{"formula": "InP", "sg": "F-43m", "case": "Ti on In's site at the In core of the 90° Shockley partial, Burgers vector 1/6⟨112⟩, line along ⟨110⟩, glide plane (111), core structure: glide set, with the double-period reconstruction, one defect per 16.7 Å of line", "xc": "r2SCAN meta-GGA", "nearest-neighbour distance of Ti in the bulk, charge state 0 [angstrom]": 2.46, "q_Löwdin(Ti), bulk, defect charge 0 [e]": 0.94, "m_Hirshfeld(Ti) in the bulk, q = 0 [μB]": 0.85, "bulk defect relaxation volume (q = 0) [Å³]": -6.0}
{"formula": "Ti_i in amorphous Si3N4", "case": "q = +2, average of the lowest-energy sites of the cells", "xc": "r2SCAN meta-GGA", "remark": "this method missed its lab check; a learned potential made the glass; the guest binds to a flaw of the glass in some cells; charge or spin leaves the guest in some cells", "shortest Ti–X distance (X = any atom) [angstrom]": 1.93}
{"formula": "Ti_i in amorphous Al3O3N", "case": "q = 0, average of the lowest-energy sites of the cells", "xc": "r2SCAN meta-GGA", "remark": "this method missed its lab check; a learned potential made the glass", "shortest Ti–X distance (X = any atom) [angstrom]": 2.05}
{"formula": "Ti_i in amorphous HfO2", "case": "q = +2, average of the lowest-energy sites of the cells", "xc": "r2SCAN meta-GGA", "remark": "this method missed its lab check; a learned potential made the glass; an electronic state is unsure", "shortest Ti–X distance (X = any atom) [angstrom]": 1.95}